{"compound": "Ni8WV", "space_group": "No. 47", "method": "PBEsol", "energy of formation [eV per atom]": -0.07}
{"compound": "SnMg", "space_group": "No. 221", "method": "MACE-MPA-0 (machine-learned potential)", "energy of formation [eV per atom]": -0.09}
{"compound": "BiAu2Pt2Ba2AsSb2", "space_group": "No. 6", "method": "LDA", "remark": "doubtful: it includes the strain energy of another functional's geometry", "energy of formation [eV per atom]": -0.68}
{"compound": "Ga2Mn2Si", "space_group": "No. 164", "system": "spins ferromagnetic", "method": "vdW-DF2", "remark": "doubtful: it includes the strain energy of another functional's geometry", "energy of formation [eV per atom]": 0.12}
{"compound": "CoTaGe", "space_group": "No. 62", "method": "PBE", "energy of formation [eV per atom]": -0.42}
{"compound": "NbO2", "space_group": "No. 61", "method": "PBEsol", "energy of formation [eV per atom]": -2.58, "experiment": "NbO2 (I41/a): formation enthalpy = -798.15 kJ/mol, or -2.7574 eV/atom (298 K)"}
{"compound": "In3Cr2Hf3", "space_group": "No. 71", "system": "spins ferromagnetic", "method": "PBEsol", "energy of formation [eV per atom]": 0.05}
{"compound": "CeNi", "space_group": "R-3m", "method": "RPA@r2SCAN", "remark": "doubtful: it includes the strain energy of another functional's geometry", "energy of formation [eV per atom]": 0.05, "experiment": "CeNi (Cmcm): formation enthalpy = -60.6 kJ/mol (298 K, high temperature calorimetry)"}